DFT results

With r2SCAN ΔSCF on r2SCAN+rVV10 geometries, we obtain for an F atom (bonded to 2 Ru of the surface) of the adsorbed product of the step WF6 → WF5* + F* on Ru(0001), with a quarter layer of O in hcp hollows (2×2) (coverage 0.99 per nm²) (remark: not checked against measurements; the product may have lower forms) a ΔBE(F 1s) vs. F bonded to W in WF₆(g) (adsorbate-free surface work function Φ added) of -5.39 eV, a F 1s BE shift, initial-state part (adsorbate-free surface WF added, reference: F bonded to W in gas-phase WF₆) of -1.91 eV and an electronic relaxation part of the work-function-corrected fluorine 1s XPS shift vs. F attached to W in WF₆ vapour (Φ of the adsorbate-free surface added) of -3.48 eV. Calculations on an F atom (bonded to Hf of the surface) of reacted CF2 (split into CF (on Hf and O) and F (on Hf)) on clean monoclinic HfO₂(1̄11) slab (at a coverage of 0.76/nm²) with HSE06 ΔSCF on r2SCAN+rVV10 geometries (remark: not checked against measurements; other products may be lower) yield a F 1s core-electron binding energy shift (ΔCEBE) relative to F bound to C in an isolated CF₂ molecule of -6.60 eV.